Computed values

Q: What does r²SCAN+rVV10 give for one Ru atom adsorbed on the Cu(110) slab with an applied equibiaxial tensile strain of 1.5% (remark: this method missed its lab check on metal adatoms; one such structure, met by chance)?
A: The adsorption energy relative to the gas-phase atom after incorporation into or restructuring of the surface is -4.676 eV.

Q: What does r²SCAN+rVV10 give for a single W adatom on bare InP(110) (remark: this method missed its lab check on metal adatoms; one such structure, met by chance)?
A: The adsorption energy relative to the gas-phase atom after incorporation into or restructuring of the surface is -4.949 eV.

Task: estimate the r²SCAN+rVV10 result for a single Ru adatom on bare C54-TiSi2(001) (remark: this method missed its lab check on metal adatoms; probably depends on the cell's size; the thin slab distorts; the surface is metastable, as it has a lower form; one such structure, met by chance).
Answer: adsorption energy relative to the gas-phase atom after incorporation into or restructuring of the surface -8.041 eV

Q: What does PBEsol give for a single Ru adatom on a pseudomorphic Co monolayer on Ru(0001) (remark: the same calculation in r2SCAN+rVV10 missed its lab check on metal adatoms; functionals disagree on its spin; the added element's arrangement is assumed; one such structure, met by chance)?
A: The adsorption energy relative to the gas-phase atom after incorporation into or restructuring of the surface is -6.744 eV.

Task: estimate the r²SCAN+rVV10 result for one adsorbed cobalt atom at a step with a triangular microfacet (B type) on the (111) surface of aluminum (remark: this method missed its lab check on metal adatoms; one such structure, met by chance).
Answer: adsorption energy relative to the gas-phase atom after incorporation into or restructuring of the surface -4.863 eV

Q: What does r²SCAN+rVV10 give for a single F adatom on graphene (remark: not checked against measurements; one such structure, met by chance)?
A: The adsorption energy relative to the gas-phase atom after incorporation into or restructuring of the surface is -1.543 eV.

Task: estimate the r²SCAN+rVV10 result for a Cu adatom on bare InAs(110) (remark: this method missed its lab check on metal adatoms; one such structure, met by chance).
Answer: adsorption energy relative to the gas-phase atom after incorporation into or restructuring of the surface -2.721 eV

Q: What does PBEsol give for a lone molybdenum adatom at a close-packed step on Mo(110) whose edge has titanium in every second site (remark: the same calculation in r2SCAN+rVV10 missed its lab check on metal adatoms; the added element's arrangement is assumed; one such structure, met by chance)?
A: The adsorption energy relative to the gas-phase atom after incorporation into or restructuring of the surface is -6.781 eV.

Task: estimate the rev-vdW-DF2 result for one Si atom on the otherwise adsorbate-free, distorted (100) surface of cubic TaN (remark: not checked against measurements; a soft, vacancy-free slab, unlike the real crystal; one such structure, met by chance).
Answer: adsorption energy relative to the gas-phase atom after incorporation into or restructuring of the surface -4.538 eV

Q: What does r²SCAN+rVV10 give for a C adatom on bare GaN(10-10) (remark: not checked against measurements; one such structure, met by chance)?
A: The adsorption energy relative to the gas-phase atom after incorporation into or restructuring of the surface is -4.947 eV.